First-principles data

According to TASK, C on Si's site near the interface of nitrided SiO2 on 4H-SiC(11-20) (site coordinated to 4 C in the 4H-SiC layer, at a distance of 3.7 Å from interface 2) (remark: one site in one model; the same calculation in HSE06 missed its lab check) has a transition level above valence band of 4H-SiC (0/-1) of 2.89 eV.
At the HISS level, an O vacancy near the Al2O3/4H-SiC(0001) interface (3.1 Å deep in a-Al2O3 on C-face 4H-SiC (000-1), interface 2, 3 Al neighbours) (remark: one site in one model; a lower structure may be missing; the same calculation in HSE06 missed its lab check) shows a transition level above valence band of 4H-SiC (+2/+1) of 1.34 eV.